K2Li2SSe in P4mm, phosphorus dopant on a sulfur site (PS), 1 out of 4
functional: rMS-RPBEl
remark: doubtful: it includes the strain energy of another functional's geometry
substitution energy: 2.96 eV

Gd2Zr2O7 in Fd-3m, nitrogen dopant on an oxygen site (NO) (next to 4 Gd), 1 out of 28
functional: r2SCAN
net spin moment of the cell: 57 μB
largest spin moment on one atom: 6.924 μB

thortveitite-type Sc2Si2O7, potassium dopant on a scandium site (KSc), 1 out of 6
functional: r2SCAN
lattice constant a: 6.613 Å
lattice constant b: 8.728 Å
lattice constant c: 4.708 Å
mean distance from the doped site to its 6 nearest neighbours: 2.634 Å
change in volume per atom: 4.460 %

B11 TiAu in P4/nmm, ruthenium dopant on a titanium site (RuTi), 1 out of 16
functional: r2SCAN+SOC
remark: doubtful: it includes the strain energy of another functional's geometry
substitution energy: 1.14 eV

Zr2IrPtSi2 in Pmn21, neutral Zr-on-Ir antisite, 24-atom cell, from the pure elements
functional: PBEsol
formation energy: 2.21 eV

Zr4AlC3 in P63/mmc, neutral interstitial zirconium (Zr(i)), 48-atom supercell
functional: OFR2
density of states within about 0.4 eV of the Fermi level: 0.250 states/eV per atom

Cd3Zn2Se2Te3 in Imm2, (100) surface, 8.7 Å film
functional: r2SCAN
electron affinity: 3.76 eV

BiTaO4 in Pnc2
functional: HSE06
lattice constant a: 5.446 Å
lattice constant b: 5.277 Å
lattice constant c: 5.739 Å

Li2AcBS4(100) surface in I-42m, 9.5 Å slab
functional: HSE06
surface energy: 0.70 J/m2

HfNiAuAl in P-3m1, neutral Hf vacancy, 32-atom cell
functional: r2SCAN
density of states within about 0.4 eV of the Fermi level: 0.406 states/eV per atom

In4PAs3 in Pmn21, neutral arsenic vacancy (VAs) (site 1 of 3), 32 atoms per supercell, pure elements as reference
functional: BEEF-vdW
remark: doubtful: it includes the strain energy of another functional's geometry
formation energy: 1.63 eV

Ta4Nb4AsP7 in Cm, hafnium dopant on a tantalum site (HfTa) (site 2 of 4), 1 out of 8
functional: r2SCAN
density of states within about 0.4 eV of the Fermi level: 0.291 states/eV per atom

FeCo2NiSe6 in R3, Mn substituting for Co (site 2 of 2), 1 in 6
functional: r2SCAN
density of states within about 0.4 eV of the Fermi level: 0.519 states/eV per atom
spin polarisation near the Fermi level: 6.59 %
net spin moment of the cell: 12.68 μB
largest spin moment on one atom: 3.828 μB

Mg3PdAu in Cmcm, (001) surface, 9.4 Å film
functional: r2SCAN
mean distance to the nearest neighbour: 2.697 Å
distance between the film's outermost nuclei: 7.293 Å
shortest distance between two atoms: 2.594 Å

Ni4PdAg3 in Fmmm
functional: PBEsol+DMFT
largest lasting moment of a d shell in the paramagnet: 0.529 μB
largest instantaneous moment of a d shell: 1.017 μB
mass enhancement of the quasiparticles: 3.555

TiHf2TaSe8 in C2/m, P substituting for Se (next to 1 Hf and 2 Ta), 1 in 24
functional: MACE-MPA-0 (machine-learned potential)
remark: doubtful: it includes the strain energy of another functional's geometry
substitution energy: 1.08 eV